First-principles data

1. MgIrZnSi (P-6m2): r2SCAN meta-GGA average interband ε₂ between 800 and 2500 nm 8.6
2. La2Ir2In3 (C2/m): r2SCAN meta-GGA average interband ε₂ between 800 and 2500 nm 31
3. Ni2RhZn2 (C2/m): r2SCAN meta-GGA average interband ε₂ between 800 and 2500 nm 46
4. LiAu6In (P-6m2): r2SCAN meta-GGA average interband ε₂ between 800 and 2500 nm 43
5. La2RhIrGe2 (Pmc2_1): r2SCAN meta-GGA average interband ε₂ between 800 and 2500 nm 41
6. AlB2-type gadolinium diboride: r2SCAN meta-GGA average interband ε₂ between 800 and 2500 nm 2.4
7. MgPtAu2 (I-4m2): r2SCAN meta-GGA average interband ε₂ between 800 and 2500 nm 18
8. Mo2Ni6Rh (C2/m): r2SCAN meta-GGA average interband ε₂ between 800 and 2500 nm 60
9. Zr3Ru4Ga (P4/mmm): r2SCAN meta-GGA average interband ε₂ between 800 and 2500 nm 20
10. Y2AuZn3Al4 (P-4m2): r2SCAN meta-GGA average interband ε₂ between 800 and 2500 nm 28
11. La2RuRh3As4 (P-4m2): r2SCAN meta-GGA average interband ε₂ between 800 and 2500 nm 27
12. Ca2ScRh4As3 (P-4m2): r2SCAN meta-GGA average interband ε₂ between 800 and 2500 nm 31